First-principles data

When HCOO on the dmpd-covered Ru(101̄5) surface (1.2 dmpd nm⁻²) (1.69 nm² cell, dmpd: 2,4-dimethylpentadienyl) is calculated with rev-vdW-DF2 (remark: this method missed its lab check on clean surfaces; the clean surface's cell may differ in width), the adsorption energy difference from the bare surface (positive if weaker) is 0.07 eV.